DFT results

TiO₂/ZrO₂ superlattice (rutile phase, (101) stacking), 2 and 1 cation planes in turn, stress-free, space group P21/c, the ideal rutile cell's axes, single domain at 0 K and fixed strain / r2SCAN+rVV10 with PBEsol's Born charges and ε∞ (remark: this method missed its lab check; the rutile cell can't hold a distortion that may lower it; undoped rutile TiO2 comes out much too soft) / effective dielectric permittivity across the layers for a field swing of ±1 MV/cm 93.8 / induced polarization perpendicular to the layers at E = 1 MV/cm 8.21 μC cm⁻² / energy storage density at 1 MV/cm perpendicular to the layers 4.11 J/cm³
rutile-type TiO₂ with 4 Si substituted for Ti per 8 formula units, one quasi-random cell, stress-free, space group Cm, the ideal rutile cell's axes a ≤ b, single domain at 0 K and fixed strain / r2SCAN+rVV10 with PBEsol's Born charges and ε∞ (remark: this method missed its lab check; the cell is polar, so this may be a frozen ferroelectric's response; undoped rutile TiO2 comes out much too soft) / εr along b between E = −1 and +1 MV/cm 36.0 / induced polarisation along the b axis at 1 MV/cm, in the stiffer sense 3.06 μC cm⁻² / ESD at 1 MV/cm along b (stiffer bias polarity) 1.52 J/cm³ / electric-field-induced polarisation under 1 MV/cm in the more polarisable sense of the b axis 3.13 μC cm⁻² / energy storage density at 1 MV/cm along b, in the softer direction 1.57 J/cm³
perovskite SrTiO3 with 5 Zr for Ti in 8 formula units, one quasi-random cell, stress-free, space group P1, pseudocubic axes a ≤ b ≤ c, single domain at 0 K and fixed strain / r2SCAN+rVV10 with PBEsol's Born charges and ε∞ (remark: not checked against measurements; the cell is polar, so this may be a frozen ferroelectric's response; omits the quantum motion that keeps real SrTiO3 non-polar) / large-signal permittivity along c over ±1 MV/cm 64.4 / field-induced polarization at 1 MV/cm along c (stiffer field polarity) 5.58 μC cm⁻² / charged energy density at 1 MV/cm along c, in the less polarisable sense 2.75 J/cm³ / change in c-axis polarization on applying 1 MV/cm along c with the softer polarity 5.65 μC cm⁻² / Wst at 1 MV/cm (field along the softer of ±c) 2.79 J/cm³
perovskite SrHfO₃:N,F (1 N_O + 1 F_O per 8 f.u.), lowest arrangement found, stress-free, space group P1, pseudocubic axes a ≤ b ≤ c, single domain at 0 K and fixed strain / DFT (PBEsol) (remark: not checked against measurements) / large-signal permittivity along c over ±1 MV/cm 29.5 / polarization change ΔP along c under an applied field of 1 MV/cm 2.52 μC cm⁻² / Wst (1 MV/cm, E ∥ c) 1.26 J/cm³
scandium-doped TiO₂ in the rutile phase (3 Sc replacing Ti, 1 Sc interstitial, 12-f.u. cell), lowest arrangement found, stress-free, space group P1, the ideal rutile cell's axes a ≤ b, single domain at 0 K and fixed strain / DFT (PBEsol) (remark: the same calculation in r2SCAN+rVV10 missed its lab check; the rutile cell can't hold a distortion that may lower it; undoped rutile TiO2 comes out much too soft) / large-signal permittivity along c over ±1 MV/cm 78.6 / field-induced polarization at 1 MV/cm along c (stiffer field polarity) 6.65 μC cm⁻² / charged energy density at 1 MV/cm along c, in the less polarisable sense 3.29 J/cm³ / change in c-axis polarization on applying 1 MV/cm along c with the softer polarity 7.09 μC cm⁻² / Wst at 1 MV/cm (field along the softer of ±c) 3.56 J/cm³
anatase TiO₂ supercell of 8 formula units with 1 La substituting for Ti and 1 F for O, lowest arrangement found, stress-free, space group Cm, the ideal anatase cell's axes a ≤ b, single domain at 0 K and fixed strain / r2SCAN+rVV10 with PBEsol's Born charges and ε∞ (remark: this method missed its lab check; functionals give different space groups; the cell is polar, so this may be a frozen ferroelectric's response) / εr along b between E = −1 and +1 MV/cm 103 / induced dipole moment per unit volume along b in a 1 MV/cm field 9.00 μC cm⁻² / energy-storage density W at E = 1 MV/cm (E ∥ b) 3.63 J/cm³
rutile TiO₂ with 2 Ti replaced by W, plus 1 Ti vacancy, per 8 formula units, lowest arrangement found, stress-free, space group C2/m, the ideal rutile cell's axes a ≤ b, single domain at 0 K and fixed strain / DFT (PBEsol) (remark: the same calculation in r2SCAN+rVV10 missed its lab check; undoped rutile TiO2 comes out much too soft) / εr along b between E = −1 and +1 MV/cm 98.3 / induced dipole moment per unit volume along b in a 1 MV/cm field 8.62 μC cm⁻² / energy-storage density W at E = 1 MV/cm (E ∥ b) 4.31 J/cm³
rutile-type TiO₂ with 5 Ge substituted for Ti per 8 formula units, one quasi-random cell, stress-free, space group Immm, the ideal rutile cell's axes a ≤ b, single domain at 0 K and fixed strain / DFT (PBEsol) (remark: the same calculation in r2SCAN+rVV10 missed its lab check; undoped rutile TiO2 comes out much too soft) / εr along b between E = −1 and +1 MV/cm 47.0 / induced dipole moment per unit volume along b in a 1 MV/cm field 4.07 μC cm⁻² / energy-storage density W at E = 1 MV/cm (E ∥ b) 2.02 J/cm³
perovskite-structured CaZrO₃, (111) film at +2% biaxial strain, space group P21/c, pseudocubic axes a ≤ b ≤ c, single domain at 0 K and fixed strain / r2SCAN+rVV10 with PBEsol's Born charges and ε∞ (remark: not checked against measurements) / large-signal εr (E ⊥ film plane, ±1 MV/cm) 40.7 / induced out-of-plane polarisation at a field of 1 MV/cm 3.52 μC cm⁻² / stored energy density U (E = 1 MV/cm, out of plane) 1.74 J/cm³
TiO₂ crystallized in the anatase phase, (100) film at -1% biaxial strain, space group Imma, the ideal anatase cell's axes, single domain at 0 K and fixed strain / DFT (PBEsol) (remark: the same calculation in r2SCAN+rVV10 missed its lab check) / large-signal εr (E ⊥ film plane, ±1 MV/cm) 71.5 / induced out-of-plane polarisation at a field of 1 MV/cm 6.24 μC cm⁻² / stored energy density U (E = 1 MV/cm, out of plane) 3.10 J/cm³
perovskite-structured LaAlO₃, (001) film at 0% biaxial strain, space group C2/c, pseudocubic axes a ≤ b, single domain at 0 K and fixed strain / r2SCAN+rVV10 with PBEsol's Born charges and ε∞ (remark: not checked against measurements; its symmetry isn't settled) / large-signal εr (E ⊥ film plane, ±1 MV/cm) 26.3 / induced out-of-plane polarisation at a field of 1 MV/cm 2.24 μC cm⁻² / stored energy density U (E = 1 MV/cm, out of plane) 1.12 J/cm³
TiO₂:Al,F (rutile, 1 Al_Ti + 1 F_O in 8 f.u.), lowest arrangement found, (110) film clamped to the lattice of IrO2, space group Cm, the ideal rutile cell's axes a ≤ b, single domain at 0 K and fixed strain / DFT-LDA (remark: the same calculation in r2SCAN+rVV10 missed its lab check; the cell is polar, so this may be a frozen ferroelectric's response; undoped rutile TiO2 comes out much too soft) / large-signal εr (E ⊥ film plane, ±1 MV/cm) 81.8 / out-of-plane polarization change ΔP⊥ under a field of 1 MV/cm applied in the stiffer sense 7.05 μC cm⁻² / energy stored per unit volume at a through-thickness field of 1 MV/cm of the stiffer polarity 3.46 J/cm³
4-formula-unit SrTiO₃ perovskite supercell with 3 Ba substituted for Sr, lowest arrangement found, (111) film at +2% biaxial strain, space group Pm, pseudocubic axes a ≤ b ≤ c, single domain at 0 K and fixed strain / DFT (PBEsol) (remark: the same calculation in r2SCAN+rVV10 missed its lab check; for one orientation of the dopants; the cell is polar, so this may be a frozen ferroelectric's response; omits the quantum motion that keeps real SrTiO3 non-polar) / large-signal εr (E ⊥ film plane, ±1 MV/cm) 45.8 / out-of-plane polarization change ΔP⊥ under a field of 1 MV/cm applied in the stiffer sense 3.95 μC cm⁻² / energy stored per unit volume at a through-thickness field of 1 MV/cm of the stiffer polarity 1.96 J/cm³
rutile TiO₂ with 4 O replaced by F and 1 titanium vacancy in a supercell of 8 formula units, lowest arrangement found, stress-free, space group C2/m, the ideal rutile cell's axes a ≤ b, single domain at 0 K and fixed strain / DFT (PBEsol) (remark: the same calculation in r2SCAN+rVV10 missed its lab check; undoped rutile TiO2 comes out much too soft) / εr along b between E = −1 and +1 MV/cm 91.0 / induced dipole moment per unit volume along b in a 1 MV/cm field 7.97 μC cm⁻² / energy-storage density W at E = 1 MV/cm (E ∥ b) 3.78 J/cm³
Si-doped anatase TiO₂ (2 Si replacing Ti per 8 f.u.), one quasi-random cell, stress-free, space group C2/m, the ideal anatase cell's axes a ≤ b, single domain at 0 K and fixed strain / r2SCAN+rVV10 with PBEsol's Born charges and ε∞ (remark: this method missed its lab check) / εr along b between E = −1 and +1 MV/cm 32.9 / induced dipole moment per unit volume along b in a 1 MV/cm field 2.83 μC cm⁻² / energy-storage density W at E = 1 MV/cm (E ∥ b) 1.41 J/cm³
rutile TiO₂ with 2 Ti replaced by Y and 1 oxygen vacancy in a supercell of 8 formula units, lowest arrangement found, (001) film at +2% biaxial strain, space group Imm2, the ideal rutile cell's axes a ≤ b, single domain at 0 K and fixed strain / DFT-LDA (remark: the same calculation in r2SCAN+rVV10 missed its lab check; undoped rutile TiO2 comes out much too soft) / large-signal εr (E ⊥ film plane, ±1 MV/cm) 35.4 / induced out-of-plane polarisation at a field of 1 MV/cm 3.05 μC cm⁻² / stored energy density U (E = 1 MV/cm, out of plane) 1.52 J/cm³
rock-salt MgO with 3 Be for Mg in 16 formula units, lowest arrangement found, stress-free, space group Cm, pseudocubic axes a ≤ b ≤ c, single domain at 0 K and fixed strain / DFT (PBEsol) (remark: not checked against measurements; r2SCAN+rVV10 misses the rise in permittivity seen in real (Be,Mg)O films) / a-axis large-signal dielectric constant κ for a ±1 MV/cm field swing 9.70 / change in a-axis polarization from 0 to 1 MV/cm for the field polarity with the smaller response 0.77 μC cm⁻² / energy-storage density W at E = 1 MV/cm (E ∥ a, stiffer sense) 0.38 J/cm³ / induced polarization along the a axis at 1 MV/cm for the softer field polarity 0.77 μC cm⁻² / dielectric energy density under 1 MV/cm applied in the more polarizable sense along a 0.39 J/cm³
perovskite-structured SrSnO₃, (111) film at 0% biaxial strain, space group Pnma, pseudocubic axes a ≤ b ≤ c, single domain at 0 K and fixed strain / DFT (PBEsol) (remark: not checked against measurements) / large-signal εr (E ⊥ film plane, ±1 MV/cm) 17.8 / induced out-of-plane polarisation at a field of 1 MV/cm 1.48 μC cm⁻² / stored energy density U (E = 1 MV/cm, out of plane) 0.74 J/cm³
perovskite-structured CdTiO₃, stress-free, space group Pna21, pseudocubic axes a ≤ b ≤ c, single domain at 0 K and fixed strain / r2SCAN+rVV10 with PBEsol's Born charges and ε∞ (remark: this method missed its lab check; seems to include a switch that may be irreversible; the cell is polar, so this may be a frozen ferroelectric's response) / εr along b between E = −1 and +1 MV/cm 242 / induced dipole moment per unit volume along b in a 1 MV/cm field 21.38 μC cm⁻² / energy-storage density W at E = 1 MV/cm (E ∥ b) 7.31 J/cm³
perovskite BaTiO3, (001) film at +3% biaxial strain, space group Amm2, pseudocubic axes a ≤ b, single domain at 0 K and fixed strain / DFT (PBEsol) (remark: the same calculation in r2SCAN+rVV10 missed its lab check; the cell is polar, so this may be a frozen ferroelectric's response) / large-signal εr (E ⊥ film plane, ±1 MV/cm) 72.9 / induced out-of-plane polarisation at a field of 1 MV/cm 6.37 μC cm⁻² / stored energy density U (E = 1 MV/cm, out of plane) 3.11 J/cm³
rutile TiO₂ with 2 Ti replaced by Al and 1 oxygen vacancy in a supercell of 8 formula units, lowest arrangement found, (101) film at 0% biaxial strain, space group Cm, the ideal rutile cell's axes, single domain at 0 K and fixed strain / DFT (PBEsol) (remark: the same calculation in r2SCAN+rVV10 missed its lab check; undoped rutile TiO2 comes out much too soft) / large-signal εr (E ⊥ film plane, ±1 MV/cm) 65.8 / out-of-plane polarization change ΔP⊥ under a field of 1 MV/cm applied in the stiffer sense 5.52 μC cm⁻² / energy stored per unit volume at a through-thickness field of 1 MV/cm of the stiffer polarity 2.68 J/cm³
4-formula-unit SrTiO₃ perovskite supercell with 1 Zr substituted for Ti, (001) film at -3% biaxial strain, space group P4, pseudocubic axes a ≤ b, single domain at 0 K and fixed strain / DFT-LDA (remark: the same calculation in r2SCAN+rVV10 missed its lab check; for one orientation of the dopants; the cell is polar, so this may be a frozen ferroelectric's response; omits the quantum motion that keeps real SrTiO3 non-polar) / large-signal εr (E ⊥ film plane, ±1 MV/cm) 40.2 / out-of-plane polarization change ΔP⊥ under a field of 1 MV/cm applied in the stiffer sense 3.38 μC cm⁻² / energy stored per unit volume at a through-thickness field of 1 MV/cm of the stiffer polarity 1.68 J/cm³
rutile TiO2 with 1 Sn for Ti in 8 formula units, (110) film at -2% biaxial strain, space group C2/m, the ideal rutile cell's axes a ≤ b, single domain at 0 K and fixed strain / r2SCAN+rVV10 with PBEsol's Born charges and ε∞ (remark: this method missed its lab check; undoped rutile TiO2 comes out much too soft) / large-signal εr (E ⊥ film plane, ±1 MV/cm) 116 / induced out-of-plane polarisation at a field of 1 MV/cm 10.15 μC cm⁻² / stored energy density U (E = 1 MV/cm, out of plane) 5.80 J/cm³
rutile TiO₂ with 2 Ti replaced by Sc and 1 oxygen vacancy in a supercell of 8 formula units, lowest arrangement found, (110) film clamped to the lattice of IrO2, space group Imm2, the ideal rutile cell's axes a ≤ b, single domain at 0 K and fixed strain / DFT-LDA (remark: the same calculation in r2SCAN+rVV10 missed its lab check; for one orientation of the dopants; undoped rutile TiO2 comes out much too soft) / large-signal εr (E ⊥ film plane, ±1 MV/cm) 21.3 / out-of-plane polarization change ΔP⊥ under a field of 1 MV/cm applied in the stiffer sense 1.74 μC cm⁻² / energy stored per unit volume at a through-thickness field of 1 MV/cm of the stiffer polarity 0.86 J/cm³
anatase TiO2 with 7 Sn for Ti in 8 formula units, one quasi-random cell, stress-free, space group P-42m, the ideal anatase cell's axes a ≤ b, single domain at 0 K and fixed strain / r2SCAN+rVV10 with PBEsol's Born charges and ε∞ (remark: this method missed its lab check) / εr along b between E = −1 and +1 MV/cm 12.1 / induced dipole moment per unit volume along b in a 1 MV/cm field 0.98 μC cm⁻² / energy-storage density W at E = 1 MV/cm (E ∥ b) 0.49 J/cm³
rutile TiO2 with 1 Al for Ti and 1 interstitial Li in 16 formula units, lowest arrangement found, stress-free, space group Cm, the ideal rutile cell's axes a ≤ b, single domain at 0 K and fixed strain / r2SCAN+rVV10 with PBEsol's Born charges and ε∞ (remark: this method missed its lab check; the rutile cell can't hold a distortion that may lower it; undoped rutile TiO2 comes out much too soft) / large-signal permittivity along c over ±1 MV/cm 136 / polarization change ΔP along c under an applied field of 1 MV/cm 11.97 μC cm⁻² / Wst (1 MV/cm, E ∥ c) 5.88 J/cm³
rutile TiO₂ with 1 Ti replaced by Sr and 1 oxygen vacancy in a supercell of 8 formula units, lowest arrangement found, stress-free, space group Cm, the ideal rutile cell's axes a ≤ b, single domain at 0 K and fixed strain / DFT (PBEsol) (remark: the same calculation in r2SCAN+rVV10 missed its lab check; undoped rutile TiO2 comes out much too soft) / εr along b between E = −1 and +1 MV/cm 29.8 / induced polarisation along the b axis at 1 MV/cm, in the stiffer sense 2.50 μC cm⁻² / ESD at 1 MV/cm along b (stiffer bias polarity) 1.23 J/cm³ / electric-field-induced polarisation under 1 MV/cm in the more polarisable sense of the b axis 2.60 μC cm⁻² / energy storage density at 1 MV/cm along b, in the softer direction 1.29 J/cm³
anatase polymorph of TiO₂ with 2 O-site vacancies and substitution of 2 Ti by Mg per 8 formula units, lowest arrangement found, stress-free, space group P21, the ideal anatase cell's axes a ≤ b, single domain at 0 K and fixed strain / DFT-LDA (remark: the same calculation in r2SCAN+rVV10 missed its lab check; the anatase cell is probably only metastable; the anatase cell is partly reconstructed) / large-signal permittivity along c over ±1 MV/cm 21.8 / field-induced polarization at 1 MV/cm along c (stiffer field polarity) 1.84 μC cm⁻² / charged energy density at 1 MV/cm along c, in the less polarisable sense 0.91 J/cm³ / change in c-axis polarization on applying 1 MV/cm along c with the softer polarity 1.84 μC cm⁻² / Wst at 1 MV/cm (field along the softer of ±c) 0.92 J/cm³
NaCl-type MgO with 2 Be substituted for Mg per 16 formula units, one quasi-random cell, (001) film at 0% biaxial strain, space group Cm, pseudocubic axes a ≤ b, single domain at 0 K and fixed strain / DFT-LDA (remark: not checked against measurements; r2SCAN+rVV10 misses the rise in permittivity seen in real (Be,Mg)O films) / large-signal εr (E ⊥ film plane, ±1 MV/cm) 9.58 / induced out-of-plane polarisation at a field of 1 MV/cm 0.76 μC cm⁻² / stored energy density U (E = 1 MV/cm, out of plane) 0.38 J/cm³
perovskite SrTiO₃:Bi,Li (1 Bi_Sr + 1 Li_Sr per 4 f.u.), lowest arrangement found, stress-free, space group Pm, pseudocubic axes a ≤ b ≤ c, single domain at 0 K and fixed strain / r2SCAN+rVV10 with PBEsol's Born charges and ε∞ (remark: this method missed its lab check; the cell is polar, so this may be a frozen ferroelectric's response; omits the quantum motion that keeps real SrTiO3 non-polar) / εr along b between E = −1 and +1 MV/cm 80.6 / induced dipole moment per unit volume along b in a 1 MV/cm field 7.05 μC cm⁻² / energy-storage density W at E = 1 MV/cm (E ∥ b) 3.57 J/cm³
perovskite SrTiO₃:La,Ga (1 La_Sr + 1 Ga_Ti per 8 f.u.), one quasi-random cell, stress-free, space group P1, pseudocubic axes a ≤ b ≤ c, single domain at 0 K and fixed strain / DFT (PBEsol) (remark: the same calculation in r2SCAN+rVV10 missed its lab check; functionals disagree on how polar it is; seems to include a switch that may be irreversible; the cell is polar, so this may be a frozen ferroelectric's response; omits the quantum motion that keeps real SrTiO3 non-polar) / large-signal permittivity along c over ±1 MV/cm 209 / field-induced polarization at 1 MV/cm along c (stiffer field polarity) 14.02 μC cm⁻² / charged energy density at 1 MV/cm along c, in the less polarisable sense 5.04 J/cm³ / change in c-axis polarization on applying 1 MV/cm along c with the softer polarity 22.75 μC cm⁻² / Wst at 1 MV/cm (field along the softer of ±c) 6.70 J/cm³
anatase TiO₂ supercell of 8 formula units with 1 Gd substituting for Ti and 1 F for O, lowest arrangement found, stress-free, space group Cm, the ideal anatase cell's axes a ≤ b, single domain at 0 K and fixed strain / DFT (PBEsol) (remark: the same calculation in r2SCAN+rVV10 missed its lab check; the cell is polar, so this may be a frozen ferroelectric's response) / εr along b between E = −1 and +1 MV/cm 117 / induced dipole moment per unit volume along b in a 1 MV/cm field 10.28 μC cm⁻² / energy-storage density W at E = 1 MV/cm (E ∥ b) 3.97 J/cm³